{"formula": "bare Si(100), with buckled dimers (p(2×2))", "case": "one impact of a neutral 25 eV Ar atom, incident along the normal, aimed at a point 0.1 Å from the middle of the widest gap between the top atoms, on a line that passes 2.00 Å from Si 1.4 Å below the top and 0.10 Å from Si 2.7 Å below the top, slab at 0 K, depths below the host's highest atom, negative above it", "xc": "r2SCAN molecular dynamics", "remark": "one trajectory, not a mean", "instantaneous slab kinetic energy (t = 1.2 fs) [eV]": 0.00, "instantaneous slab kinetic energy (t = 7.1 fs) [eV]": 0.00, "instantaneous slab kinetic energy (t = 13 fs) [eV]": 0.00, "instantaneous slab kinetic energy (t = 19 fs) [eV]": 0.02, "instantaneous slab kinetic energy (t = 25.3 fs) [eV]": 0.17, "instantaneous slab kinetic energy (t = 32.4 fs) [eV]": 1.62}
{"formula": "clean W(100)", "case": "one impact of a neutral 25 eV He atom, θ = 0° from the surface normal, impact parameters b_1 = 1.41 Å and b_2 = 1.74 Å (both top-layer W), T_slab = 0 K, depth = 0 at the topmost host atom, negative above", "xc": "r2SCAN molecular dynamics", "remark": "one trajectory, not a mean", "instantaneous slab kinetic energy (t = 0.4 fs) [eV]": 0.00, "instantaneous slab kinetic energy (t = 2.3 fs) [eV]": 0.00, "instantaneous slab kinetic energy (t = 4.1 fs) [eV]": 0.00, "instantaneous slab kinetic energy (t = 6 fs) [eV]": 0.00, "instantaneous slab kinetic energy (t = 8 fs) [eV]": 0.00, "instantaneous slab kinetic energy (t = 10.1 fs) [eV]": 0.03}